GaAs, P interstitial (P_i), 1E20 defects/cc, defect charge -1, free-carrier scattering off
functional: PBEsol (partly with r2SCAN force constants) + T-matrix and Boltzmann transport
remark: the same calculation in r2SCAN missed its lab check on dopants that give free carriers; the defect's scattering is probably a little low; from a small supercell, whose images affect the defect strongly
phonon heat conductivity at a temperature of 200 K: 21.4 W/m-K
phonon heat conductivity at a temperature of 400 K: 13.0 W/m-K
phonon heat conductivity at a temperature of 600 K: 9.39 W/m-K